| Compound | Space group | Method | Result |
|---|---|---|---|
| Ti2Nb | Cmcm | DFT-r2SCAN | density of states within about 0.2 eV of the Fermi level 1.216 states/eV per atom |
| AlBN<sub>2</sub> | P-4m2, tetragonal | DFT-HSE06 | calculated band gap 4.40 eV |